First-principles data

crystal; symmetry; case; theory; remark; Zr 3d core-electron binding energy shift (ΔCEBE) relative to the pristine lattice [eV]
monoclinic ZrO2; P21/c; W on Zr's site, charge +2, atom: Zr with 7 O at 2.04 to 2.22 Å, 4.0 Å from the defect; PBEsol ΔSCF on r²SCAN geometries; such values missed their lab check, which had only other elements; 0.47